{"compound": "aqueous-phase Zn–O bond scission by HF in the Zn(OH)(H2O)2–OSn(OH)3 cluster model of In-, Ga-, Zn- or Sn-based oxides (IGZO, ITO, etc.)", "system": "plus 3 explicit H2O, etchant conc. 1 M, route beginning with attachment of the incoming group to the metal", "method": "r2SCAN-D4/SMD//B3LYP-D4", "remark": "this method missed its lab check; the change with temperature is unreliable; the metal has fewer neighbors than in many solids, so may react far more easily than its film; the metal may hold too few waters; ωB97M-V's barriers on metals are below measured ones; forms with a further bridge, which can be much lower, were left out", "log10(k_Eyring/s⁻¹) per bond at 80 °C with 1 mol/L etchant": 6.3}
{"compound": "gas-phase reaction AlMe(OMe)2 → Al(OMe)2 + Me", "method": "a collision-limit estimate on PBE0-D3(BJ)", "remark": "not checked against measurements", "upper limit of log10 k∞ (k∞ in s⁻¹) at 200 °C": -19.6, "upper limit of log10 k∞ (k∞ in s⁻¹) at 300 °C": -13.1, "upper limit of log10 k∞ (k∞ in s⁻¹) at 400 °C": -8.5}
{"compound": "O on C's site in a stack of monoclinic HfO2(001) between TaC(001) electrodes", "system": "1.1 Å from the electrode's outer plane at interface 1, at a site bonded to 1 Hf + 5 Ta, 7.5×10¹³ per cm²", "method": "r2SCAN", "remark": "one site in one model; the defect moves or rebonds away from this site; includes another atom's leaving its site", "d(O–Hf), shortest bond of the O atom [Å]": 1.96, "Bader charge of the O atom [e]": -1.34}
{"compound": "Al2O3 on Al0.25Ga0.75N(0001)", "system": "N atom (bonded to 3 Ga at 1.87 to 1.98 Å and 1 Al at 1.94 Å; 3.2 Å from the defect's centre; 6.1 Å into the Al0.25Ga0.75N from the interface at the N face (000-1) of Al0.25Ga0.75N) at an N vacancy (charge +3; 6.1 Å into the Al0.25Ga0.75N from the interface at the N face (000-1) of Al0.25Ga0.75N) in a stack", "method": "HSE06 ΔSCF", "remark": "atoms' shifts narrowly missed their lab check; one small model of the interface; the glass has partly ordered", "N 1s chemical shift relative to the same atom in the absence of the defect [eV]": 1.38}
{"compound": "neutral C atom interacting with a neutral Na atom in vacuum", "system": "ΔE = E_pair − ΣE_atom, lowest electronic state identified", "method": "scalar-relativistic ωB97M-V", "remark": "not checked against measurements", "E_int at R = 0.07 Å [eV]": 8667.8, "E_int at R = 0.1 Å [eV]": 5173.3, "E_int at R = 0.125 Å [eV]": 3633.6, "E_int at R = 0.15 Å [eV]": 2671.5, "E_int at R = 0.2 Å [eV]": 1600.0, "E_int at R = 0.25 Å [eV]": 1063.1}
{"compound": "gas-phase reaction Nb(CH3)3Cl2 → Nb(CH3)2Cl2 + CH3", "method": "a collision-limit estimate on CCSD(T)//PBE0-D3(BJ) with Lindemann falloff", "remark": "not checked against measurements", "log₁₀ k_ub (s⁻¹), upper bound at T = 300 °C and p(N2) = 100 Pa": 1.4}
{"compound": "InGaZnO4", "space_group": "P2/m", "system": "interstitial Ga, Ga and Zn ordered in rows, charge +2, spin 1/2, about Cs symmetry, nucleus: Ga with 4 O at 1.86 to 1.93 Å and 1 In at 2.47 Å, part of the defect, 2.47 Å from the atom with the most spin", "method": "r2SCAN on HSE06 geometries", "remark": "this charge is never the stable one; the isotropic part lacks core polarization; in a test radical the isotropic part was over 25% off the all-electron value", "isotropic hyperfine parameter a(⁶⁹Ga) [MHz]": 975, "Ga-69 dipolar hyperfine constant A_dip (A∥ = A_iso + 2A_dip) [MHz]": 37.3}
{"compound": "a-In–Ga–Zn–O with cation ratio In:Ga:Zn = 1:1:4", "system": "Zn atom (bonded to 4 O; 3.90 Å from the defect) at an O vacancy (charge 0; the missing O was bonded to 4 Zn; nearest metals Zn at 1.7 Å, Zn at 1.8 Å, Zn at 2.0 Å, Zn at 2.1 Å and Zn at 2.8 Å)", "method": "LAK on r2SCAN geometries", "remark": "such values missed their lab check; a learned potential made the glass; the sign means little, as η is near 1", "C_Q (e²qQ/h) of ⁶⁷Zn [MHz]": 14.2}